Calculated properties

With HSE06, we obtain for orthorhombic Ge5Te3Br4 (space group No. 44) a theoretical direct band gap of 1.47 eV.